Computed values

At the PET-OMat-S (machine-learned potential) level, CdAg2VS4 in I-4 shows an atomic volume of 23.3 Å3/atom.
At the MACE-MPA-0 (machine-learned potential) level, Au2CdGeSeSTe2 in Cm shows an atomic volume of 28.8 Å3/atom.
According to PET-MAD-S 1.6 (machine-learned potential), GaAl2P2As in I-4m2 has an atomic volume of 21.2 Å3/atom.
At the GGA-PBEsol level, MgCdZn5Te7 in R3m shows an atomic volume of 29.5 Å3/atom.
At the BEEF-vdW level, Hg2STe in P3m1 shows an atomic volume of 33.0 Å3/atom.
At the r²SCAN level, Mg2Ge2P3N in C2 shows an atomic volume of 18.8 Å3/atom.
According to mBEEF, CsNaCdS2 in I-4m2 has an atomic volume of 29.0 Å3/atom.
At the LDA level, ScZrIn6 in P4/mmm shows an atomic volume of 21.2 Å3/atom.
At the GGA-PBEsol level, TaNb2Pt3Al6 in Cmmm shows an atomic volume of 15.3 Å3/atom.
According to SevenNet-0 (machine-learned potential), ZnTa3B8 in P6/mmm has an atomic volume of 9.2 Å3/atom.
According to r2SCAN+D3(BJ)-ATM, CsKRb2Mg4P4 in I4mm (+2% biaxial strain in the (100) plane) has an atomic volume of 27.4 Å3/atom.
At the r2SCAN+rVV10 level, SrLaTi2O6 in I-42m shows an atomic volume of 11.9 Å3/atom.
According to WC, MgPdGa in P-6m2 has an atomic volume of 16.2 Å3/atom.
At the HSE level, MgNbPt2 in P4/mmm shows an atomic volume of 15.7 Å3/atom.
According to PET-MAD-S 1.6 (machine-learned potential), RbPBr6 in C2/m (remark: doubtful: it relaxed to a cell whose proportions differ from the given one's by over 8%) has an atomic volume of 34.2 Å3/atom.
At the GGA-PBEsol level, Mg2CdZn3Te6 in P3m1 (+1.6% biaxial strain in the (0001) plane) shows an atomic volume of 31.3 Å3/atom.
According to PET-MAD-S 1.6+D3(BJ) (machine-learned potential), FrTl2NbS4 in I-42m (+0.8% uniaxial strain along [110]) has an atomic volume of 31.3 Å3/atom.
At the r²SCAN level, AuAl in P4/nmm shows an atomic volume of 16.7 Å3/atom.
At the PET-MAD-S 1.6 (machine-learned potential) level, ordered Zn0.5Cd0.5At2 in I-4 (1 + 1 superlattice) shows an atomic volume of 41.9 Å3/atom.
According to rev-vdW-DF2, Ag3TaSSe3 in R3m (-2.25% biaxial strain in the (0001) plane) has an atomic volume of 28.9 Å3/atom.
According to PET-MAD-S 1.6 (machine-learned potential), SrLaPt2P2 in P-3m1 has an atomic volume of 21.7 Å3/atom.
At the PET-OMat-S (machine-learned potential) level, ordered Mg0.5Zn0.5O in P-4m2 (-3% biaxial strain in the (001) plane) shows an atomic volume of 12.1 Å3/atom.
According to r2SCAN+D3(BJ)-ATM, Ca3N2 in P-3m1 (+1.2% biaxial strain in the (10-10) plane) has an atomic volume of 17.0 Å3/atom.
According to GGA-PBEsol, KCuCl2 in I-42d (+0.75% biaxial strain in the (001) plane) has an atomic volume of 23.4 Å3/atom.
According to rMS-RPBEl, TiSiO4 in Pnc2 has an atomic volume of 9.1 Å3/atom.
According to MACE-MPA-0 (machine-learned potential), Sr2TaNO3 in Cmcm (-1.2% biaxial strain in the (010) plane) has an atomic volume of 14.9 Å3/atom.
According to r2SCAN+SOC, LuScHf2Ge8 in Cm has an atomic volume of 18.4 Å3/atom.
At the PET-MAD-S 1.6 (machine-learned potential) level, ordered Ga0.4Sc0.6N in C2/m shows an atomic volume of 10.6 Å3/atom.
At the GGA-PBEsol level, MnPbAl2 in I4/mmm shows an atomic volume of 17.8 Å3/atom.
At the r2SCAN+SOC level, ordered Hf0.25Zr0.75Au2 in Immm shows an atomic volume of 18.5 Å3/atom.
According to r2SCAN+rVV10, CuPt-ordered In0.5Al0.5P (at 4 GPa) has an atomic volume of 21.8 Å3/atom.
At the r²SCAN level, MgPbSn2Te4 in P2/m (+4.5% biaxial strain in the (001) plane) shows an atomic volume of 33.1 Å3/atom.